* amorphous InGaZnO4, Ga atom (bonded to 5 O; 2.89 Å from the defect) at interstitial H (charge +1; as a hydroxyl; nearest metals Zn at 2.3 Å, Zn at 2.3 Å, Zn at 2.5 Å, In at 2.6 Å and Ga at 2.9 Å): HSE06 on r2SCAN geometries (remark: such values missed their lab check; a learned potential made the glass) NQCC C_Q for Ga-71 18.3 MHz
* non-crystalline In-Ga oxide of metal composition In:Ga = 1:5, Ga atom (bonded to 4 O; 3.37 Å from the defect) at an O vacancy holding one H (charge -1; as H on metal; the missing O was bonded to 3 Ga; nearest metals Ga at 1.9 Å, Ga at 2.0 Å, Ga at 2.6 Å, Ga at 3.2 Å and Ga at 3.4 Å): HSE06 on r2SCAN geometries (remark: such values missed their lab check; a learned potential made the glass; metals trap two of the electrons, and in HSE06 such forms are almost never as stable as charge +1) NQCC C_Q for Ga-71 20.7 MHz
* amorphous In-Ga-Zn oxide (In:Ga:Zn = 2:2:1), Ga atom (bonded to 5 O at 1.84 to 2.05 Å), defect-free, quenched sample 1: DFT-r2SCAN (remark: such values missed their lab check; a learned potential made the glass) NQCC C_Q for Ga-71 -28.5 MHz, ηQ 0.32
* a-InGaZnO (In:Ga:Zn = 1:2:1), Ga atom (bonded to 4 O; 3.90 Å from the defect) at an O vacancy (charge +2; the missing O was bonded to 2 Ga and 1 Zn; nearest metals Zn at 2.2 Å, Ga at 2.3 Å, Ga at 2.3 Å, Ga at 3.0 Å and Ga at 3.2 Å): HSE06 on r2SCAN geometries (remark: such values missed their lab check; a learned potential made the glass) NQCC C_Q for Ga-71 20.7 MHz
* Ga2O3 (amorphous), Ga atom (bonded to 5 O at 1.84 to 2.24 Å), non-defective cell, melt-quench realization 2: HSE06 on r2SCAN geometries (remark: such values missed their lab check; a learned potential made the glass) NQCC C_Q for Ga-71 25.3 MHz
* a-InGaZnO (In:Ga:Zn = 4:2:3), Ga atom (bonded to 5 O; 3.76 Å from the defect) at interstitial H (charge -1; as H on metal; nearest metals In at 1.9 Å, In at 1.9 Å, Zn at 3.5 Å, Zn at 3.5 Å and In at 3.6 Å): HSE06 on r2SCAN geometries (remark: such values missed their lab check; a learned potential made the glass; usually not the lowest form at this charge; includes a lasting rearrangement of the glass) NQCC C_Q for Ga-71 14.5 MHz
* amorphous In-Ga-Zn oxide (In:Ga:Zn = 1:1:2), Ga atom (bonded to 4 O; 3.94 Å from the defect) at interstitial H (charge -1; as H on metal; nearest metals Ga at 1.6 Å, Ga at 2.4 Å, In at 2.4 Å, Zn at 2.5 Å and Zn at 3.2 Å): HSE06 on r2SCAN geometries (remark: such values missed their lab check; a learned potential made the glass; usually not the lowest form at this charge) NQCC C_Q for Ga-71 -13.8 MHz
* amorphous In-Ga-Zn oxide (In:Ga:Zn = 1:3:2), Ga atom (bonded to 4 O at 1.81 to 1.88 Å), defect-free, quenched sample 5: DFT-r2SCAN (remark: such values missed their lab check; a learned potential made the glass) NQCC C_Q for Ga-71 -18.4 MHz, ηQ 0.48